| crystal | space group | system | functional | remark | calculated energy gap [eV] | experimental value |
|---|---|---|---|---|---|---|
| BiSbSe$_3$ | No. 160 | two-dimensional crystal, 3 layers | PBEsol+D3(BJ) | - | 0.2 | - |
| Li$_3$LaCSe | No. 156 | - | HSE06@PBE | doubtful: the step to a band edge, which was taken from another method's bands, may not hold here | 2.5 | - |
| ordered Hg$_{0.25}$Mg$_{0.625}$Zn$_{0.125}$S$_{0.5}$Se$_{0.5}$ | No. 1 | - | HSE06@PBE | - | 2.3 | - |
| rock-salt YN | Fm-3m | - | HSE06@PBE | - | 1.3 | band gap 1.5 eV |
| BiSbBr6 | C2 | - | PBEsol0 | - | 3.6 | - |
| TiNb$_2$Al$_9$ | No. 12 | (100) facet, 13.6 Å film | LDA | - | 0.0 | - |
| beta-Si3N4 | P63/m | (0001) surface, 7.3 Å film | PBE+D3(BJ) | - | 1.9 | bulk Si3N4 (amorphous): band gap 5.0 eV (stoichiometric) |
| alpha-AuSe | - | two-dimensional crystal, 1 layer | PBE+D3 | - | 0.0 | bulk AuSe (α, C2/m): band gap 0.6 eV (bulk) |